| Crystal | Theory | Remark | Result |
|---|---|---|---|
| gas-phase reaction HfF4(OMe2) → HfF4 + Me2O | ωB97M(2)//PBE0-D3(BJ) | not checked against measurements | bond dissociation enthalpy at 298 K 90.5 kJ/mol |
| gas-phase reaction TiCpH3 → TiCpH2 + H | CCSD(T)//PBE0-D3(BJ) | not checked against measurements | bond dissociation enthalpy at 298 K 245.3 kJ/mol |
| the gas-phase reaction TaF4Br → TaF3Br + F | CCSD(T)//PBE0-D3(BJ) | - | bond dissociation enthalpy at 298 K 572.2 kJ/mol |
| gas-phase reaction BHCl2 → BHCl + Cl | ωB97M-V//PBE0-D3(BJ) | not checked against measurements | bond dissociation enthalpy at 298 K 517.1 kJ/mol; Gibbs energy of reaction at 298 K and 1 bar 476 kJ/mol; Gibbs energy of reaction at 500 K and 1 bar 448 kJ/mol; Gibbs energy of reaction at 700 K and 1 bar 420 kJ/mol |